Relaxed structures from a DFT study of interstitial H in amorphous In-Mg-Zn oxide (In:Mg:Zn = 3:1:2)

They can include metastable forms and reference structures, such as a clean host or a free molecule. Learned potentials proposed many of the starting structures, and made any amorphous part.

A periodic cell (In36Mg12O90Zn24), relaxed in r2SCAN:
162
Lattice="12.8305 0 0 0 12.8305 0 0 0 12.8305" pbc="T T T"
O 8.775 9.081 0.009
O 8.646 2.718 0.109
In 11.219 5.986 0.113
O 6.901 10.976 0.199
O 6.352 0.964 0.292
O 0.439 6.286 0.342
O 0.995 3.042 0.432
Zn 10.509 2.9 0.48
O 4.601 8.739 0.531
Mg 2.598 8.823 0.682
In 6.723 8.994 0.837
O 3.594 4.58 0.975
Mg 1.536 4.807 1.014
Zn 12.766 1.651 1.106
In 10.554 9.618 1.102
Zn 0.327 11.264 1.093
Zn 9.812 0.154 1.225
In 4.578 6.575 1.208
In 4.455 1.092 1.254
O 6.7 6.972 1.373
O 11.218 7.7 1.493
O 11.146 11.566 1.48
O 10.78 4.438 1.589
O 0.971 9.499 1.562
In 7.478 2.168 1.703
In 8.435 5.838 1.786
O 2.557 7.186 1.852
Mg 0.375 7.581 1.873
Mg 6.721 11.9 1.923
O 0.589 0.123 1.991
O 10.849 1.652 2.165
O 8.173 0.297 2.436
O 5.593 2.552 2.512
O 3.076 1.739 2.648
O 7.928 4.027 2.638
O 6.314 10.028 2.695
O 5.05 12.515 2.793
In 3.424 3.812 2.962
O 1.478 4.544 2.967
O 9.627 9.475 3.062
O 4.711 5.769 3.231
Mg 11.815 12.76 3.204
In 10.053 3.478 3.396
O 2.557 11.152 3.433
Zn 6.136 4.222 3.534
O 9.505 6.192 3.508
Mg 10.674 7.764 3.485
In 1.955 0.256 3.561
In 4.501 10.537 3.7
Zn 2.748 6.815 3.792
Zn 7.834 9.512 3.773
In 1.071 9.696 3.844
O 12.761 7.817 3.856
Mg 4.799 1.329 4.09
O 12.288 10.965 4.062
O 3.092 8.718 4.323
In 8.375 0.421 4.537
O 10.391 12.78 4.629
O 0.286 0.912 4.679
O 8.597 2.484 4.746
O 4.444 3.306 4.698
O 7.147 7.867 4.679
In 0.568 4.558 4.796
Zn 5.484 6.592 4.801
O 11.405 3.901 4.897
Zn 8.25 6.197 4.914
In 10.368 10.601 4.85
O 8.114 11.146 4.976
O 6.69 5.011 5.283
O 2.414 5.658 5.342
O 3.306 0.672 5.368
O 6.356 0.815 5.388
O 10.391 8.541 5.499
O 5.125 10.335 5.707
In 6.863 2.929 6.009
Zn 1.651 1.358 6.087
In 12.334 7.965 6.055
O 0.943 9.448 6.128
In 11.706 0.376 6.209
Zn 3.484 3.991 6.2
O 12.574 5.932 6.259
Mg 6.569 11.724 6.326
O 1.306 3.223 6.417
Zn 10.769 4.945 6.392
O 4.866 7.564 6.366
In 6.565 8.853 6.401
In 3.148 9.077 6.405
O 9.222 6 6.565
Zn 4.593 0.841 6.816
O 11.133 11.212 6.91
O 5.059 2.66 7.201
Zn 1.646 5.971 7.19
Zn 9.55 7.876 7.17
O 0.737 0.045 7.342
O 11.068 1.888 7.423
O 7.513 10.384 7.528
Mg 0.522 10.891 7.459
O 7.881 3.447 7.715
O 8.424 0.288 7.795
In 12.513 3.266 7.9
O 3.416 4.923 7.934
O 2.495 7.6 7.926
O 7.701 7.712 7.888
O 5.333 12.271 7.857
In 7.885 5.491 8.105
O 11.28 7.823 8.103
O 2.593 10.336 8.061
Mg 9.239 2.097 8.163
In 4.452 6.778 8.248
In 9.527 11.403 8.254
O 10.758 4.497 8.414
O 0.672 5.004 8.631
Zn 5.072 3.757 8.721
Mg 4.04 11.282 8.932
Zn 6.892 12.807 8.909
Zn 1.404 0.73 8.961
O 5.912 5.492 8.988
O 5.006 8.667 9.116
In 7.143 9.28 9.318
Zn 2.231 4.139 9.387
In 11.838 6.075 9.367
O 0.091 10.33 9.37
O 0.792 2.424 9.545
In 1.793 8.938 9.459
O 9.353 9.722 9.654
O 2.932 12.8 9.677
O 10.696 12.468 9.776
In 11.388 8.95 9.977
O 9.046 2.417 10.144
O 3.794 3.123 10.084
O 8.403 5.646 10.139
O 0.364 7.558 10.087
O 7.202 11.251 10.248
O 6.059 0.994 10.333
Zn 9.742 4.227 10.335
Zn 4.096 1.307 10.458
Mg 6.48 5.773 10.909
O 4.313 10.744 10.909
In 12.207 11.709 10.899
Zn 10.137 1.064 11.028
O 10.79 7.227 10.98
O 6.85 8.036 11.077
O 11.502 4.645 11.161
In 4.626 8.536 11.224
O 1.975 4.848 11.267
In 7.292 2.304 11.434
In 0.23 3.255 11.4
In 8.818 7.423 11.412
Zn 1.388 6.718 11.514
O 2.493 8.448 11.45
Zn 2.719 11.812 11.464
O 6.095 3.97 11.616
In 8.876 10.861 11.575
In 5.819 12.115 11.703
In 4.027 4.355 11.791
O 4.71 6.378 11.778
O 11.069 10.177 11.788
O 11.641 1.762 12.1
O 0.971 11.737 12.104
O 3.887 0.349 12.251
O 9.143 12.765 12.261
O 9.122 5.911 12.746

A periodic cell (HIn36Mg12O90Zn24, charge +1), relaxed in r2SCAN:
163
Lattice="12.8305 0 0 0 12.8305 0 0 0 12.8305" pbc="T T T"
O 8.785 9.087 0.015
O 8.705 2.588 0.23
In 11.181 5.924 0.152
O 6.912 11.006 0.248
O 6.341 0.986 0.339
O 0.93 2.846 0.323
O 0.41 6.187 0.328
O 4.59 8.727 0.544
Zn 10.527 3.062 0.624
H 11.226 11.825 0.65
Mg 2.598 8.702 0.652
Zn 12.77 1.355 0.838
In 6.718 9.027 0.833
Mg 1.48 4.629 0.892
O 3.547 4.516 0.998
Zn 9.508 0.417 1.118
In 10.524 9.485 1.135
Zn 0.844 11.081 1.055
In 4.418 1.092 1.242
In 4.568 6.551 1.241
O 6.658 7.05 1.499
O 10.795 11.57 1.475
O 11.213 7.601 1.579
O 0.974 9.311 1.595
O 11.025 1.486 1.736
In 7.346 2.322 1.742
O 10.613 4.556 1.813
In 8.39 5.954 1.822
O 2.561 7.134 1.878
Mg 0.397 7.408 1.927
Mg 6.691 11.963 1.947
O 0.593 12.732 1.87
O 8.078 0.448 2.487
O 5.471 2.59 2.54
O 2.978 1.716 2.591
O 7.749 4.176 2.68
O 6.307 10.073 2.715
O 4.995 12.534 2.808
O 1.364 4.516 2.912
In 3.312 3.782 2.97
O 9.602 9.414 3.079
Mg 11.787 12.744 3.066
O 4.648 5.799 3.284
O 2.53 11.083 3.286
In 1.948 0.188 3.493
Zn 5.993 4.278 3.626
Mg 10.661 7.727 3.565
In 9.81 3.942 3.657
O 9.422 6.166 3.658
In 4.491 10.544 3.708
Zn 2.769 6.824 3.81
Zn 7.805 9.549 3.794
In 1.043 9.641 3.84
O 12.748 7.736 3.922
O 12.224 10.901 3.891
Mg 4.777 1.333 4.094
O 3.081 8.733 4.362
O 10.41 0.017 4.532
In 8.399 0.523 4.557
O 0.298 0.874 4.578
O 4.347 3.311 4.707
O 7.116 7.917 4.728
O 8.572 2.61 4.81
In 0.518 4.631 4.785
Zn 5.447 6.659 4.815
In 10.357 10.623 4.804
O 11.376 3.948 5.018
O 8.171 11.209 4.976
Zn 8.158 6.279 5.08
O 3.309 0.616 5.345
O 2.344 5.674 5.339
O 6.369 0.865 5.371
O 6.615 5.053 5.39
O 10.366 8.564 5.533
O 5.181 10.383 5.71
Zn 1.663 1.363 5.998
In 11.715 0.439 6.121
In 6.816 2.955 6.066
In 12.311 8.002 6.093
O 0.914 9.494 6.113
Zn 3.418 3.978 6.225
Mg 6.654 11.768 6.322
O 1.289 3.221 6.356
O 12.549 5.974 6.395
O 4.824 7.592 6.393
In 3.106 9.071 6.437
Zn 10.77 4.97 6.529
In 6.517 8.887 6.457
O 9.226 6.015 6.673
Zn 4.592 0.795 6.81
O 11.148 11.27 6.824
O 5.011 2.633 7.215
Zn 1.668 5.979 7.219
Zn 9.51 7.933 7.219
O 0.732 0.068 7.284
O 11.077 1.867 7.454
Mg 0.483 10.917 7.455
O 7.659 10.37 7.557
O 8.383 0.343 7.67
O 7.845 3.465 7.774
O 5.399 12.25 7.842
In 12.559 3.247 7.872
O 3.41 4.927 7.944
O 7.643 7.711 7.889
O 2.486 7.613 7.963
O 11.261 7.943 8.131
O 2.598 10.355 8.071
In 9.487 11.441 8.086
Mg 9.221 2.121 8.152
In 7.838 5.505 8.176
In 4.452 6.781 8.276
O 10.822 4.465 8.565
Zn 5.089 3.754 8.721
O 0.698 4.985 8.674
Zn 1.524 0.684 8.871
Mg 4.124 11.229 8.913
Zn 6.937 12.811 8.913
O 5.884 5.493 9.082
O 5.024 8.684 9.1
In 11.896 6.181 9.174
O 0.924 2.41 9.43
Zn 2.273 4.13 9.441
In 7.147 9.242 9.382
O 0.07 10.346 9.365
In 1.82 8.989 9.507
O 3.024 12.779 9.643
O 10.399 11.997 9.876
O 9.279 9.221 9.981
O 3.861 3.119 10.114
O 0.397 7.582 10.077
In 11.444 8.913 10.131
O 9.103 2.34 10.154
O 8.43 5.616 10.179
O 7.285 11.225 10.21
O 6.125 0.973 10.352
Zn 9.762 4.201 10.409
Zn 4.161 1.295 10.452
Zn 10.179 0.929 10.915
O 4.434 10.708 10.879
In 12.312 11.745 10.898
Mg 6.53 5.749 11.02
O 10.921 6.966 10.983
O 6.816 7.973 11.139
In 4.666 8.489 11.244
In 0.205 2.985 11.287
O 1.969 4.763 11.324
In 8.894 7.472 11.327
O 2.541 8.343 11.43
Zn 2.845 11.757 11.425
In 7.372 2.239 11.492
Zn 1.378 6.638 11.493
In 9.002 10.849 11.494
O 12.078 0.942 11.551
O 6.177 3.921 11.73
O 11.239 4.014 11.728
In 5.902 12.1 11.699
In 4.083 4.301 11.84
O 4.733 6.315 11.867
O 11.192 10.18 11.908
O 1.167 11.27 12.008
O 3.92 0.333 12.228
O 9.05 12.792 12.166
O 9.081 6.008 12.78

A periodic cell (HIn36Mg12O90Zn24, charge +1), relaxed in HSE06:
163
Lattice="12.8305 0 0 0 12.8305 0 0 0 12.8305" pbc="T T T"
O 8.757 9.083 0.025
O 8.744 2.372 0.241
O 0.938 2.915 0.239
In 11.18 5.906 0.161
O 6.332 1.028 0.329
O 0.383 6.226 0.319
O 6.895 11.057 0.254
O 4.582 8.781 0.537
Zn 10.542 3.047 0.62
H 10.9 11.821 0.564
Mg 2.586 8.783 0.662
Mg 1.524 4.704 0.796
In 6.701 9.077 0.831
O 3.576 4.537 1.017
Zn 0.516 11.127 1.027
In 10.517 9.458 1.095
Zn 9.53 0.587 1.153
In 4.555 6.603 1.247
In 4.412 1.078 1.26
Zn 0.241 1.615 1.321
O 11.268 11.399 1.371
O 6.636 7.119 1.519
O 11.204 7.599 1.57
O 1 9.383 1.644
In 7.319 2.335 1.747
O 11.15 1.499 1.757
O 10.624 4.532 1.796
In 8.332 6.009 1.815
O 2.549 7.158 1.842
Mg 0.389 7.466 1.904
Mg 6.693 11.987 1.957
O 0.732 12.773 1.987
O 8.091 0.464 2.481
O 2.924 1.722 2.535
O 5.46 2.579 2.543
O 7.718 4.202 2.605
O 6.33 10.107 2.724
O 4.995 12.557 2.823
In 3.262 3.766 2.944
O 1.315 4.459 2.868
O 9.618 9.452 3.059
Mg 11.864 12.707 3.079
O 4.643 5.86 3.28
Mg 10.658 7.747 3.542
In 2.042 0.173 3.594
In 9.796 3.983 3.623
Zn 5.95 4.309 3.589
O 9.397 6.188 3.619
O 2.591 11.076 3.554
Zn 2.769 6.818 3.789
In 1.063 9.644 3.844
Zn 7.827 9.578 3.815
In 4.545 10.551 3.753
O 12.737 7.757 3.906
O 12.262 10.914 3.948
Mg 4.818 1.373 4.113
O 3.091 8.684 4.393
O 10.436 0.034 4.503
In 8.428 0.535 4.545
O 0.338 0.882 4.611
O 8.56 2.628 4.725
O 4.316 3.35 4.662
O 7.13 7.948 4.748
In 0.497 4.612 4.761
Zn 5.461 6.694 4.812
In 10.387 10.632 4.785
O 11.348 3.978 4.978
O 8.219 11.239 5.005
Zn 8.162 6.3 5.076
O 6.625 5.053 5.336
O 2.313 5.646 5.31
O 3.339 0.701 5.369
O 6.407 0.894 5.368
O 10.364 8.575 5.523
O 5.26 10.409 5.707
In 6.87 2.991 6.047
In 11.73 0.453 6.104
Zn 1.66 1.366 6.054
In 12.296 7.978 6.063
O 0.889 9.458 6.13
Zn 3.406 4.011 6.196
Mg 6.671 11.785 6.34
O 1.255 3.231 6.356
O 12.543 5.962 6.368
O 4.825 7.601 6.409
In 3.054 9.024 6.442
Zn 10.763 4.957 6.529
In 6.505 8.892 6.474
O 9.214 6.002 6.67
Zn 4.653 0.847 6.813
O 11.137 11.297 6.794
O 5.07 2.688 7.173
Zn 1.656 5.953 7.208
Zn 9.504 7.914 7.207
O 0.72 0.067 7.315
O 11.087 1.871 7.441
Mg 0.462 10.911 7.438
O 7.643 10.366 7.583
O 8.354 0.348 7.676
O 7.922 3.487 7.729
In 12.577 3.242 7.89
O 7.628 7.702 7.872
O 5.386 12.271 7.855
O 3.401 4.92 7.951
O 2.479 7.591 7.965
In 9.456 11.443 7.992
O 11.251 7.881 8.111
O 2.607 10.328 8.059
Mg 9.227 2.107 8.152
In 7.836 5.507 8.185
In 4.444 6.773 8.274
O 10.835 4.43 8.571
Zn 5.021 3.769 8.709
O 0.696 4.992 8.668
Mg 4.064 11.289 8.912
Zn 6.928 12.778 8.946
Zn 1.41 0.685 8.957
O 5.881 5.489 9.072
O 5.031 8.632 9.134
In 11.902 6.144 9.181
O 0.042 10.31 9.323
In 7.135 9.205 9.39
O 0.967 2.481 9.456
Zn 2.246 4.172 9.538
In 1.796 8.985 9.486
O 2.962 12.8 9.676
O 10.25 11.833 9.84
O 9.235 9.092 9.976
O 0.385 7.578 10.058
In 11.421 8.836 10.069
O 9.032 2.268 10.177
O 3.888 3.135 10.168
O 8.418 5.577 10.183
O 7.267 11.195 10.257
O 6.109 0.951 10.387
Zn 9.756 4.155 10.388
Zn 4.121 1.296 10.487
Zn 10.099 0.798 10.837
O 4.381 10.719 10.863
In 12.221 11.627 10.887
O 12.049 0.857 11.039
Mg 6.523 5.787 11.005
O 10.913 6.876 10.965
O 6.82 7.966 11.148
In 4.649 8.5 11.249
In 0.046 2.74 11.289
In 8.894 7.43 11.332
O 2.107 4.912 11.366
O 2.527 8.41 11.422
In 9.008 10.752 11.437
In 7.306 2.281 11.498
Zn 1.382 6.71 11.508
Zn 2.772 11.767 11.453
O 11.206 3.938 11.728
In 5.832 12.068 11.698
O 6.212 3.977 11.788
O 11.184 10.002 11.818
In 4.119 4.359 11.861
O 4.77 6.359 11.905
O 1.08 11.309 12.024
O 3.913 0.306 12.261
O 9.63 12.478 12.362
O 9.085 6.008 12.807

A periodic cell (HIn36Mg12O90Zn24, charge +1), relaxed in r2SCAN:
163
Lattice="12.8305 0 0 0 12.8305 0 0 0 12.8305" pbc="T T T"
O 8.761 9.049 0.056
O 8.651 2.601 0.244
In 11.133 5.866 0.158
O 6.843 10.956 0.234
O 0.965 2.814 0.282
O 0.338 6.206 0.326
O 6.29 0.909 0.447
O 4.558 8.736 0.574
Mg 2.544 8.875 0.647
Zn 10.476 2.968 0.688
Mg 1.481 4.657 0.764
In 6.704 9.006 0.86
O 3.56 4.504 1.02
Zn 9.844 0.138 1.113
In 10.527 9.538 1.139
Zn 0.326 11.246 1.071
In 4.498 6.563 1.202
In 4.348 1.05 1.294
Zn 0.27 1.552 1.424
O 11.162 11.479 1.503
O 6.593 7.065 1.615
O 11.142 7.599 1.577
O 0.958 9.479 1.695
O 11.145 1.476 1.79
In 7.392 2.216 1.814
O 10.557 4.532 1.813
In 8.346 5.946 1.815
O 2.467 7.191 1.752
Mg 0.32 7.505 1.859
Mg 6.718 11.99 1.885
O 0.747 12.751 2.235
O 8.216 0.348 2.46
O 7.711 4.16 2.649
O 2.947 1.646 2.702
O 5.495 2.548 2.657
O 6.346 10.08 2.734
O 4.993 12.491 2.836
In 3.232 3.719 2.93
O 1.299 4.476 2.852
O 9.654 9.449 3.131
Mg 11.751 12.703 3.123
O 4.639 5.868 3.289
Zn 5.976 4.355 3.542
Zn 2.599 6.898 3.633
Mg 10.59 7.692 3.568
In 9.759 3.955 3.669
O 9.293 6.16 3.69
Zn 7.854 9.612 3.806
In 0.938 9.736 3.849
In 4.566 10.582 3.781
O 12.753 7.771 3.885
In 1.973 0.2 3.958
Mg 4.84 1.286 4.114
O 2.559 11.061 4.054
Zn 5.291 7.484 4.182
O 3.611 8.588 4.215
O 12.299 11.091 4.249
In 8.429 0.478 4.546
O 10.427 0.004 4.634
O 0.214 1.135 4.683
O 8.512 2.579 4.749
O 7.116 7.947 4.675
O 4.15 3.484 4.756
In 0.512 4.694 4.755
In 10.355 10.584 4.886
O 11.357 3.997 4.969
O 8.197 11.182 5.037
Zn 7.929 6.164 5.075
H 0.522 1.944 5.169
O 2.314 5.898 5.222
O 3.375 0.847 5.445
O 6.393 0.788 5.385
O 6.414 4.907 5.44
O 10.388 8.469 5.535
Zn 4.278 5.262 5.673
O 5.24 10.315 5.793
In 6.779 2.848 6.068
In 12.336 7.916 6.086
O 1.032 9.321 6.062
In 11.768 0.275 6.239
Zn 3.055 2.722 6.201
O 1.156 3.161 6.2
O 4.847 7.444 6.345
O 12.577 5.907 6.429
In 3.188 8.992 6.368
Mg 6.754 11.697 6.419
Zn 10.748 4.919 6.537
In 6.527 8.771 6.497
O 9.127 5.883 6.614
Zn 4.589 0.534 6.877
O 11.093 11.105 6.885
O 4.888 2.443 7.205
Zn 1.785 5.836 7.201
Zn 9.507 7.783 7.19
O 0.653 12.669 7.334
O 11.055 1.782 7.472
O 3.603 4.965 7.548
Mg 0.578 10.753 7.458
O 7.682 10.241 7.577
O 8.336 0.231 7.693
In 12.583 3.126 7.835
O 7.808 3.352 7.762
O 7.627 7.596 7.905
O 5.443 12.104 7.929
O 2.525 7.538 7.964
O 2.621 10.265 8.039
O 11.255 7.81 8.115
In 9.453 11.319 8.114
Mg 9.196 2.018 8.151
In 7.799 5.389 8.19
In 4.49 6.784 8.319
O 10.868 4.385 8.546
Zn 4.897 3.769 8.563
O 0.805 4.859 8.633
Zn 1.507 0.584 8.765
Mg 4.104 11.131 8.969
Zn 6.941 12.766 9.002
O 5.843 5.411 9.116
O 5.021 8.694 9.122
In 11.97 6.061 9.153
In 7.145 9.172 9.401
O 0.077 10.216 9.371
O 0.86 2.291 9.49
In 1.833 8.899 9.481
O 3.012 12.752 9.633
Zn 2.076 3.971 9.712
O 10.282 11.839 9.921
O 9.248 9.11 9.979
O 3.79 3.141 10.072
O 0.417 7.475 10.052
In 11.433 8.78 10.095
O 9.029 2.266 10.15
O 8.418 5.527 10.176
O 7.237 11.157 10.244
O 6.082 0.94 10.409
Zn 4.114 1.302 10.43
Zn 9.75 4.119 10.426
Zn 10.016 0.786 10.884
O 4.337 10.689 10.945
In 12.243 11.593 10.915
Mg 6.537 5.706 11.027
O 10.913 6.83 10.953
O 6.807 7.916 11.151
In 8.899 7.42 11.323
In 4.653 8.489 11.28
O 11.887 0.753 11.405
In 12.79 2.587 11.368
O 2.514 8.377 11.449
In 7.332 2.208 11.541
O 2.068 4.859 11.457
In 8.972 10.765 11.503
Zn 2.739 11.803 11.459
Zn 1.378 6.683 11.554
In 5.823 12.063 11.721
O 6.153 3.893 11.77
O 11.189 3.896 11.767
In 4.109 4.3 11.839
O 4.752 6.322 11.881
O 11.168 9.995 11.854
O 1.084 11.311 12.117
O 3.862 0.37 12.239
O 9.007 12.688 12.262
O 9.023 5.968 12.772

A periodic cell (HIn36Mg12O90Zn24, charge +1), relaxed in HSE06:
163
Lattice="12.8305 0 0 0 12.8305 0 0 0 12.8305" pbc="T T T"
O 8.741 9.07 0.062
O 8.633 2.572 0.239
In 11.139 5.868 0.177
O 0.942 2.811 0.268
O 0.333 6.208 0.343
O 6.776 10.961 0.267
O 6.288 0.925 0.447
O 4.561 8.73 0.56
Mg 2.559 8.863 0.649
Zn 10.45 2.971 0.691
Mg 1.473 4.652 0.753
In 6.691 9.02 0.877
O 3.567 4.505 1.022
Zn 9.843 0.117 1.107
In 10.502 9.536 1.142
Zn 0.341 11.243 1.071
In 4.503 6.569 1.2
In 4.368 1.028 1.299
Zn 0.263 1.568 1.45
O 11.166 11.455 1.497
O 6.593 7.073 1.587
O 11.152 7.621 1.58
O 2.481 7.188 1.749
O 0.992 9.485 1.698
O 11.139 1.462 1.766
In 7.39 2.209 1.816
O 10.561 4.526 1.814
In 8.319 5.949 1.812
Mg 0.325 7.526 1.86
Mg 6.711 11.988 1.904
O 0.738 12.756 2.244
O 8.207 0.348 2.465
O 7.703 4.161 2.624
O 2.939 1.63 2.656
O 5.5 2.54 2.654
O 6.332 10.073 2.755
O 4.998 12.493 2.85
In 3.203 3.687 2.898
O 1.285 4.445 2.854
O 9.644 9.455 3.138
Mg 11.75 12.67 3.107
O 4.652 5.909 3.291
Zn 5.958 4.358 3.518
Zn 2.618 6.901 3.633
Mg 10.584 7.704 3.562
In 9.758 3.981 3.66
O 9.275 6.17 3.671
Zn 7.848 9.63 3.83
In 0.949 9.744 3.847
In 4.567 10.597 3.81
In 1.989 0.204 3.94
O 12.77 7.792 3.881
O 2.561 11.072 4.024
Mg 4.868 1.289 4.111
Zn 5.28 7.509 4.22
O 12.296 11.071 4.235
O 3.591 8.609 4.256
In 8.457 0.489 4.535
O 10.45 0.013 4.63
O 0.257 1.126 4.716
O 8.525 2.586 4.715
O 4.117 3.488 4.71
O 7.113 7.965 4.704
In 0.514 4.685 4.758
In 10.368 10.585 4.881
O 11.351 4.037 4.951
O 8.229 11.207 5.048
Zn 7.923 6.179 5.078
H 0.554 1.935 5.2
O 2.305 5.889 5.212
O 3.397 0.844 5.422
O 6.424 0.813 5.387
O 6.409 4.895 5.41
O 10.407 8.473 5.533
Zn 4.265 5.235 5.649
O 5.295 10.35 5.776
In 6.816 2.867 6.057
In 12.341 7.913 6.069
O 1.022 9.321 6.072
In 11.78 0.281 6.239
Zn 3.054 2.705 6.163
O 1.15 3.165 6.212
O 12.588 5.917 6.42
O 4.846 7.495 6.363
In 3.155 8.962 6.39
Mg 6.774 11.704 6.42
Zn 10.749 4.937 6.535
In 6.526 8.798 6.513
O 9.117 5.891 6.617
Zn 4.648 0.571 6.853
O 11.08 11.123 6.868
O 4.911 2.477 7.169
Zn 1.791 5.823 7.203
Zn 9.518 7.782 7.19
O 0.63 12.656 7.37
O 11.065 1.791 7.461
O 3.623 4.988 7.527
Mg 0.58 10.746 7.475
O 7.694 10.248 7.594
O 8.337 0.24 7.719
O 7.849 3.374 7.734
In 12.582 3.135 7.847
O 7.626 7.606 7.897
O 5.44 12.112 7.924
O 2.528 7.529 7.979
O 2.626 10.243 8.048
O 11.264 7.799 8.117
In 9.455 11.339 8.085
Mg 9.203 2.023 8.155
In 7.809 5.398 8.201
In 4.503 6.785 8.306
O 10.885 4.394 8.541
Zn 4.868 3.775 8.558
O 0.805 4.858 8.639
Zn 1.478 0.597 8.793
Mg 4.083 11.166 8.964
Zn 6.937 12.725 9.02
O 5.85 5.412 9.093
O 5.036 8.659 9.144
In 11.979 6.062 9.154
In 7.153 9.151 9.408
O 0.073 10.195 9.379
O 0.829 2.306 9.516
In 1.827 8.884 9.485
O 3 12.77 9.639
Zn 2.042 3.963 9.762
O 10.266 11.794 9.904
O 9.245 9.067 9.995
O 3.782 3.146 10.083
O 0.413 7.47 10.061
In 11.427 8.756 10.096
O 9.013 2.257 10.154
O 8.414 5.523 10.183
O 7.231 11.122 10.266
O 6.087 0.92 10.428
Zn 9.749 4.11 10.428
Zn 4.119 1.303 10.452
Zn 9.98 0.747 10.869
O 4.332 10.691 10.928
In 12.224 11.561 10.915
Mg 6.523 5.714 11.005
O 10.912 6.813 10.953
O 6.813 7.898 11.144
O 11.864 0.723 11.34
In 8.896 7.405 11.335
In 4.657 8.49 11.277
In 12.743 2.547 11.386
O 2.52 8.384 11.444
In 7.312 2.216 11.541
O 2.085 4.877 11.479
In 8.986 10.733 11.477
Zn 2.739 11.807 11.459
Zn 1.376 6.694 11.572
O 6.144 3.898 11.742
In 5.815 12.047 11.723
O 11.183 3.887 11.772
In 4.112 4.317 11.842
O 11.162 9.969 11.844
O 4.754 6.324 11.887
O 1.068 11.343 12.106
O 3.874 0.356 12.254
O 9.016 12.631 12.261
O 9.049 5.993 12.801

A periodic cell (HIn36Mg12O90Zn24, charge +1), relaxed in r2SCAN:
163
Lattice="12.8305 0 0 0 12.8305 0 0 0 12.8305" pbc="T T T"
O 8.788 9.092 0.035
O 8.681 2.684 0.142
O 0.994 2.865 0.237
In 11.181 5.917 0.191
O 6.879 10.992 0.205
O 6.37 0.968 0.327
O 0.407 6.241 0.344
Zn 10.49 3.028 0.598
O 4.536 8.815 0.584
Mg 2.525 8.975 0.711
Zn 0.173 11.454 0.696
Mg 1.479 4.665 0.779
In 6.711 9.035 0.806
O 3.519 4.622 1.026
Zn 9.828 0.16 1.105
In 10.542 9.549 1.106
In 4.459 1.133 1.228
In 4.471 6.669 1.257
Zn 0.107 1.72 1.362
O 0.666 9.503 1.446
O 11.138 11.517 1.409
O 6.591 7.081 1.511
O 11.207 7.635 1.585
In 7.476 2.239 1.734
O 11.067 1.539 1.799
O 10.764 4.501 1.798
In 8.311 5.995 1.834
O 0.717 0.006 1.899
Mg 0.377 7.43 1.94
Mg 6.733 11.985 1.879
O 2.476 7.388 1.951
H 0.146 9.904 2.18
O 8.223 0.36 2.414
O 5.575 2.557 2.523
O 3.005 1.737 2.576
O 7.798 4.156 2.63
O 6.374 10.098 2.706
O 5.018 12.538 2.785
O 1.299 4.478 2.853
In 3.265 3.818 2.966
O 9.634 9.435 3.086
Mg 11.904 12.617 3.062
O 4.597 5.843 3.276
O 2.609 10.947 3.267
In 2.089 0.091 3.463
Zn 5.993 4.266 3.526
Mg 10.671 7.734 3.547
In 9.847 3.924 3.59
O 9.441 6.159 3.617
In 4.591 10.555 3.718
Zn 2.747 6.836 3.844
Zn 7.845 9.552 3.799
O 12.344 10.743 3.812
O 12.816 7.762 3.935
Mg 4.818 1.352 4.064
In 1.202 9.587 4.111
In 8.457 0.473 4.498
O 3.136 8.682 4.508
O 10.49 12.772 4.484
O 0.38 0.75 4.557
O 8.6 2.557 4.723
O 4.334 3.311 4.661
O 7.139 7.895 4.703
In 0.503 4.597 4.763
Zn 5.448 6.633 4.821
In 10.43 10.586 4.77
O 11.365 3.906 5.006
Zn 8.176 6.241 5.049
O 8.222 11.2 5.012
O 3.352 0.574 5.302
O 6.393 0.856 5.332
O 6.625 5.016 5.283
O 2.334 5.626 5.318
O 10.383 8.54 5.537
O 5.227 10.363 5.725
Zn 1.702 1.326 5.96
In 6.85 2.941 5.996
In 11.75 0.453 6.087
In 12.3 7.948 6.14
Zn 3.431 3.955 6.214
O 0.925 9.427 6.238
O 1.284 3.173 6.327
Mg 6.691 11.777 6.335
O 12.552 5.922 6.36
O 4.887 7.548 6.44
In 6.57 8.854 6.442
Zn 10.763 4.927 6.528
In 3.224 9.06 6.557
O 9.218 5.981 6.656
Zn 4.637 0.799 6.775
O 11.187 11.264 6.775
O 5.026 2.646 7.165
Zn 1.689 5.964 7.212
Zn 9.505 7.885 7.222
O 0.748 0.065 7.281
O 11.085 1.85 7.429
Mg 0.468 10.924 7.45
O 8.348 0.334 7.608
O 7.656 10.338 7.557
O 7.878 3.468 7.69
O 5.407 12.257 7.833
In 12.576 3.232 7.865
O 3.402 4.907 7.938
O 7.645 7.676 7.899
O 2.508 7.595 8.007
In 9.464 11.425 7.959
Mg 9.216 2.109 8.11
O 11.245 7.852 8.137
O 2.627 10.369 8.107
In 7.849 5.479 8.195
In 4.461 6.747 8.322
O 10.822 4.425 8.563
Zn 5.04 3.738 8.7
O 0.705 4.983 8.65
Zn 1.519 0.712 8.863
Mg 4.119 11.293 8.941
Zn 6.946 12.814 8.918
O 5.891 5.454 9.099
O 5.013 8.659 9.136
In 11.901 6.114 9.239
O 0.017 10.301 9.283
O 0.938 2.436 9.447
In 7.128 9.213 9.393
Zn 2.228 4.162 9.527
In 1.793 9.012 9.518
O 3.021 12.826 9.643
O 10.244 11.933 9.796
O 9.232 9.135 9.984
O 9.007 2.336 10.101
O 3.846 3.16 10.138
O 0.394 7.578 10.075
In 11.415 8.853 10.1
O 8.416 5.598 10.205
O 7.241 11.217 10.194
O 6.103 0.992 10.336
Zn 9.733 4.165 10.432
Zn 4.139 1.34 10.47
In 12.189 11.723 10.731
Zn 10.012 0.88 10.852
O 4.377 10.745 10.894
Mg 6.507 5.795 11.038
O 10.919 6.912 11.005
O 6.8 7.989 11.191
O 11.922 0.892 11.255
In 0.043 2.745 11.296
In 4.617 8.545 11.277
O 2.049 4.91 11.363
In 8.892 7.456 11.358
Zn 2.786 11.83 11.439
In 7.303 2.294 11.48
Zn 1.394 6.74 11.54
O 2.478 8.478 11.496
In 8.983 10.818 11.453
O 11.225 3.986 11.716
In 5.878 12.111 11.68
O 6.138 3.979 11.766
O 11.165 10.133 11.791
In 4.075 4.381 11.856
O 4.709 6.404 11.888
O 1.066 11.334 11.871
O 3.914 0.365 12.231
O 9.06 12.733 12.213
O 9.08 6.011 12.826
